Compound  Case  Theory  Remark  Result
amorphous In-Ga-Zn oxide (In:Ga:Zn = 3:1:2)  12 Ga atoms, defect-free, quenched sample 6  r²SCAN with semicore states  such values missed their lab check; a learned potential made the glass  mean abs(C_Q) of Ga-71 over all sites 15.2 MHz; magnitude of the ⁷¹Ga quadrupole coupling constant C_Q averaged over the 8 atoms with 4 O nearest neighbors 18.7 MHz; magnitude of the ⁷¹Ga quadrupole coupling constant C_Q averaged over the 4 atoms with 5 O nearest neighbors 8.10 MHz
clean Si(001)-2×1 having a lone germanium atom in the subsurface position just under the site  reaction Si2H6(g) → Si2H5* + H* (dissociative adsorption) at the two atoms of one dimer (bare Si and bare Si), surface supercell of 2.36 nm²  transition-state theory on rev-vdW-DF2//r²SCAN+rVV10  r2SCAN+rVV10 missed its lab check on barriers  log k (base 10, s⁻¹) referenced to the adsorbed state, T = 800 °C 10.5; log k (base 10, s⁻¹) referenced to the adsorbed state, T = 1000 °C 10.6